According to r2SCAN ΔSCF on r2SCAN+rVV10 geometries, a surface Ir atom (bonded to 9 Ir, and to Al of the adsorbate; level with the adsorbate-free surface's top heavy atom) beside intact adsorbed AlMe2Cl on uncovered (111) face of iridium (at a coverage of 0.98/nm²) (remark: its lab check passed, but had no case like this; partly dissociated, with a bond stretched by over 18%) has an Ir 4f7/2 core-electron binding energy (CEBE) from EF on a scale anchored to one measured line of 60.29 eV, an Ir 4f7/2 binding energy shift relative to the substrate peak of -0.52 eV, an Ir 4f7/2 CLS in the initial-state approximation, relative to the substrate peak of -0.61 eV and a final-state (screening) contribution to the Ir 4f7/2 binding energy shift from the substrate line of 0.09 eV.